Simulation summary

LDA gives Cu2Si (Fm-3m) a lowest ω_opt(Γ) (< 0 if imaginary) of 172.0 cm⁻¹.
LDA predicts that intermetallic CaZn2Al2 (I4/mmm) has a density of electronic states g(E) within roughly 0.2 eV on either side of the Fermi level of 0.353 states/eV per atom.
r²SCAN gives magnesium mercury zinc oxide (Mg2HgZn2O5) (R3m) a ΔEf of -1.80 eV/atom.
r²SCAN predicts that Al5N2Sb2P (Cm) has a V/N of 18.1 A^3/atom.